Computed values

According to transition-state theory on rev-vdW-DF2 on r²SCAN+rVV10 geometries, one NO molecule in amorphous SiBCN with 8 at.% H (Si28B24N54C8H10 model) (remark: not checked against measurements; the glass is a bond-switching model; the search can miss sites where the gas takes an electron or reacts; may hold only below about 10^4 Pa; for the intact gas, which may also react with the glass; may be too low, as a cell with no path isn't counted; uncertain by an order of magnitude or more; a real film may be far more permeable; in some cells what the saddle joins is unconfirmed, or the barrier is only a lower bound for its path, or the top is approximate, as no saddle converged) has a base-10 logarithm of the dilute-gas permeability P in mol/(m s Pa) at 25 °C, median across 4 cells of -30.0. According to transition-state theory on r²SCAN on r²SCAN+rVV10 geometries, one N2 molecule in non-crystalline SiOₓ of composition x = 1.75 (Si40O70 cell) (remark: not checked against measurements; the glass is a bond-switching model; uncertain by an order of magnitude or more; a real film may be far more permeable) has a base-10 logarithm of the dilute-gas permeability P in mol/(m s Pa) at 25 °C, median across 5 cells of -37.4, a base-10 logarithm of the dilute-gas permeability P in mol/(m s Pa) at 200 °C, median across 5 cells of -29.2, a base-10 logarithm of the dilute-gas permeability P in mol/(m s Pa) at 400 °C, median across 5 cells of -25.0 and a base-10 logarithm of the dilute-gas permeability P in mol/(m s Pa) at 900 °C, median across 5 cells of -20.6. According to transition-state theory on r²SCAN+rVV10, one triplet O2 molecule in amorphous La2Si2O7 (at one cell's bottleneck, centred 1.36 Å from the nearest atom of the undisturbed glass, closest contact O to O 2.51 Å) (remark: not checked against measurements; a learned potential made the glass; bonds of the glass change; the search can miss sites where the gas takes an electron or reacts; a lower path may be missing; uncertain by an order of magnitude or more; a real film may be far more permeable) has a cell-specific log10 permeability (mol/(m s Pa), dilute gas, T = 25 °C) of -54.2, a cell-specific log10 permeability (mol/(m s Pa), dilute gas, T = 200 °C) of -39.9, a cell-specific log10 permeability (mol/(m s Pa), dilute gas, T = 400 °C) of -32.6 and a cell-specific log10 permeability (mol/(m s Pa), dilute gas, T = 900 °C) of -25.2. According to transition-state theory on r²SCAN+rVV10, one HCl molecule in TiSi2O6 (amorphous) (remark: not checked against measurements; a learned potential made the glass; for the intact gas, which may also react with the glass; uncertain by an order of magnitude or more; a real film may be far more permeable; in some cells counted from a lower form of the glass) has a base-10 logarithm of the dilute-gas permeability P in mol/(m s Pa) at 200 °C, median across 5 cells of -30.7, a base-10 logarithm of the dilute-gas permeability P in mol/(m s Pa) at 400 °C, median across 5 cells of -26.1 and a base-10 logarithm of the dilute-gas permeability P in mol/(m s Pa) at 900 °C, median across 5 cells of -21.4.